Computed values

formula & system & theory & remark & mean length of the stretching bonds [Å] \\
\hline
hydroxylated α-cristobalite SiO$_2$(101) (single silanols, 4.9 OH/nm²) & band of the symmetric N-C stretch of CH3 bonded to N (3 modes per cell) at the reacting site after the step Ge-O-H* + Hf(NMe2)4 → Ge-O-Hf(NMe2)3* + HNMe2 (earlier: GeCl4 binds at O-H and loses Cl as HCl, then H2O replaces the grafted group's Cl with OH, releasing HCl (three times)), 1.6 nm² supercell & DFT (PBEsol) & the product may have lower forms & 1.449 \\